Task: estimate the HSE result for hexagonal Fe$_2$Mg (P6$_3$/mmc, No. 194) (remark: doubtful: it includes the strain energy of another functional's geometry).
Answer: formation energy 0.15 eV per atom